Simulation summary

| compound | symmetry | case | method | remark | result | lab value |
|---|---|---|---|---|---|---|
| AgBSe2 | I-42d | - | MACE-MPA-0 (machine-learned potential) | doubtful: the cell is unstable against strain in DFT | VRH shear modulus G 18.33 GPa; E_Hill 50.67 GPa; elastic constant C11 103.5 GPa; elastic constant C12 71.27 GPa; elastic constant C13 61.65 GPa; elastic constant C33 72.57 GPa | - |
| CuAl3 | R-3m, #166 | - | r²SCAN+SOC | - | mean density of states in a window of roughly ±0.4 eV centred on E_F 0.361 states/eV per atom | - |
| TaSe2 | P-6m2 | Nb substituting for Ta (site 1 of 3), 1 in 12 | r²SCAN+D3(BJ) | - | mean density of states in a window of roughly ±0.4 eV centred on E_F 0.645 states/eV per atom | - |
| zinc-blende aluminium nitride | - | substitutional Hf on the Al site, Hf doping level: 12.5% | r²SCAN+D3(BJ) | - | theoretical largest E_g near the Fermi energy 3.854 eV; theoretical electronic gap between occupied and empty levels 0.000 eV | undoped AlN (zincblende, F-43m): band gap 5.34 eV |
| Nb2Mo2O11 | R-3m, #166 | 2D sheet, 1 ML | MS2 | - | theoretical bandgap energy 2.62 eV | - |
| IrCo3Ni | Cm, #8 | - | PBEsol+DMFT | - | theoretical bandgap energy 0.00 eV | - |
| NaMgLaWO6 | C2/m | - | optPBE-vdW | - | theoretical largest E_g near the Fermi energy 3.204 eV; theoretical electronic gap between occupied and empty levels 3.204 eV | - |
| SnGeSi14C4 | Pm | - | PBEsol | - | theoretical bandgap energy 0.00 eV | - |
| Pb3O4 | P42/mbc | - | PBEsol | - | formation enthalpy -1.06 eV atom⁻¹ | formation enthalpy -718.4 kJ/mol (298.15 K) |
| K2RuBr6 | C2/m, #12 | - | vdW-DF | - | net magnetization 0.22 μB per atom | - |
| RuNbO4 | P-42_1m, #113 | (100) face, film thickness 9.6 Å | PBEsol+DMFT | - | largest paramagnetic-state d-shell local moment at long times 0.588 μB; largest instantaneous d-shell moment m_inst 1.477 μB | - |
| BaPd5 | P6/mmm | Cd substituting for Pd (6-fold site), 1 in 30 | r²SCAN+SOC | doubtful: it includes the strain energy of another functional's geometry | substitution energy E_sub -0.76 eV | - |
| CaAuCuGe2 | I-4m2, #119 | (100) face, film thickness 4.2 Å | r2SCAN | doubtful | mean density of states in a window of roughly ±0.2 eV centred on E_F 0.381 states/eV per atom | - |
| monoclinic aluminum orthoniobate | - | substitutional Fe on the Al site, Fe doping level: 12.5% | HSE06 | - | theoretical largest E_g near the Fermi energy 3.901 eV; theoretical electronic gap between occupied and empty levels 3.901 eV; M_tot per cell 5 μB; largest single-site spin moment (m_max) 4.120 μB | - |
| Hf2TaNb3C6 | P-3m1, #164 | neutral Ta-on-Hf antisite, 36 atoms per supercell | PBEsol | - | mean density of states in a window of roughly ±0.4 eV centred on E_F 0.312 states/eV per atom | - |
| barium cobaltate (BaCoO3) | Cmcm, #63 | (100) face, film thickness 8.5 Å | HSE06 | doubtful | theoretical bandgap energy 1.56 eV | - |
| Y3PBi2 | P-3m1, #164 | (10-10) face, film thickness 14.6 Å | HSE06 | - | work function φ 3.31 eV | - |
| Y2ScZn | P4mm, #99 | substitutional Zr on the Y site (next to 1 Sc, 8 Y and 4 Zn), 1 in every 16 substituted | HISS | - | mean density of states in a window of roughly ±0.4 eV centred on E_F 0.805 states/eV per atom | - |
| Sr2Au3Ga | Pmm2 | - | HSE12 | - | mean density of states in a window of roughly ±0.4 eV centred on E_F 0.429 states/eV per atom | - |
| gallium monoselenide (GaSe) | - | neutral Ga vacancy defect in a sheet, 36 atoms per supercell | PBEsol | - | theoretical largest E_g near the Fermi energy 1.056 eV; theoretical electronic gap between occupied and empty levels 0.000 eV | - |
| TiMoC | R3m, #160 | substitutional Ta on the Mo site (site 2 of 2), 1 in every 8 substituted | PBEsol | - | substitution energy E_sub -0.30 eV | - |
| Ga6Al2As7Sb | Cm, #8 | - | r²SCANh | - | theoretical bandgap energy 1.36 eV | - |
| Ru2Co | P-6m2 | (11-20) surface, 5.3 Å film | BLYP | - | net magnetization 0.65 μB per atom | - |
| SnPO3F | P21/c | sheet, 2 layers | r²SCAN+rVV10 | - | theoretical min. direct gap 3.976 eV | - |
| Ba4SrSn3O12 | Im-3m, #229 | neutral Sn vacancy defect, 40-atom simulation cell, with respect to the elemental phases | r2SCAN | - | defect formation energy 12.87 eV | - |
| LiNbO3-type zinc metatitanate | - | substitutional Cu on the Zn site, 1 in every 8 substituted | SevenNet-0 (machine-learned potential) | doubtful | substitution energy E_sub 2.08 eV | - |
| SrMnZrN3 | - | (110) film, about 9 Å thick (on the ordered crystal's own axes) | PBEsol | - | E_vac − E_VBM 3.04 eV | - |
| InSe2 | C2/m, #12 | 2D sheet, N = 2 layers | rVV10 | - | electron affinity χ 5.51 eV | - |
| ordered InAs0.25Sb0.75 | P-1, #2 | substitutional S on the As site, 1 in every 4 substituted | HSE06 | - | mean density of states in a window of roughly ±0.4 eV centred on E_F 0.434 states/eV per atom | - |
| HgZn3S4 | P3m1 | (11-20) surface, 5.8 Å film | LDA | - | electron affinity χ 4.16 eV | - |
| Fr2HCl | R-3m, #166 | substitutional Ba on the Fr site, 1 in every 14 substituted | MVS | doubtful: the moment doesn't fit the electron count, so bands are partly filled on this k-mesh | theoretical largest E_g near the Fermi energy 3.341 eV; theoretical electronic gap between occupied and empty levels 0.000 eV | - |
| Rb2TcBr2I4 | C2/m, #12 | - | rVV10 | - | mean density of states in a window of roughly ±0.2 eV centred on E_F 1.340 states/eV per atom | - |